{"formula": "KRhSe2", "sg": "C2/m", "xc": "SOGGA", "incompressibility [GPa]": 60}
{"formula": "Bi2O2Se", "sg": "C2/c", "case": "(100) surface, 12.4-Å-thick slab", "xc": "GGA-PBEsol", "surface energy σ [J/m²]": 0.24}
{"formula": "Hf6MnAs2", "sg": "P31m", "case": "neutral hafnium monovacancy (V_{Hf}) (14-fold site), 27-atom supercell", "xc": "r2SCAN meta-GGA", "electronic DOS in a window of about ±0.4 eV centered on the Fermi energy [states/eV per atom]": 0.658, "spin polarisation in the vicinity of the Fermi level [%]": -3.18, "total spin magnetic moment of the cell [μ_B]": 5.795, "largest atomic spin magnetic moment [μ_B]": 2.623}
{"formula": "Rb2KAt3", "sg": "P-3m1", "case": "(11-20) surface, 10.4-Å-thick slab", "xc": "rev-vdW-DF2", "remark": "doubtful: it includes the strain energy of another functional's geometry", "surface energy σ [J/m²]": 0.22}
{"formula": "CrFe4Al6", "sg": "Immm", "xc": "GGA-PBEsol", "ρ [g/cm3]": 5.128, "mean NN distance [Å]": 2.453, "cell parameter a [Å]": 4.012, "unit-cell parameter b [Å]": 5.852, "cell parameter along the c axis [Å]": 12.06, "Fe–neighbour distance averaged over the 8 closest atoms [Å]": 2.480}
{"formula": "AgInSe2", "sg": "R-3m", "case": "zinc incorporated on the indium sublattice (Zn_{In}), 25% Zn doping", "xc": "r2SCAN meta-GGA", "electronic DOS in a window of about ±0.4 eV centered on the Fermi energy [states/eV per atom]": 0.310}
{"formula": "MgTe", "sg": "R-3m", "case": "two-dimensional crystal, number of layers: 4", "xc": "r2SCAN+D3(BJ)", "energy of cleavage [J/m²]": 0.22}
{"formula": "Nb2WMo6", "sg": "C2/m", "case": "(100) surface, 12.1 Å film", "xc": "WC", "electronic DOS in a window of about ±0.2 eV centered on the Fermi energy [states/eV per atom]": 0.689}